{"formula": "ScSb2Se2S2Br", "sg": "C2/m", "xc": "HSEsol", "remark": "doubtful: it includes the strain energy of another functional's geometry", "enthalpy of mixing ΔH_mix from the C2/m end members ScSb2S4Br and ScSb2Se4Br [meV/atom]": -12.26}